two-atom system of uncharged Rb and Tc in free space, lowest-energy state found, separate α and β spatial orbitals; scalar-relativistic Hartree-Fock (remark: unlike r2SCAN's); N_α − N_β at R = 0.3 Å 2; N_α − N_β at R = 1.6 Å 2; N_α − N_β at R = 1.8 Å 2; N_α − N_β at R = 2 Å 4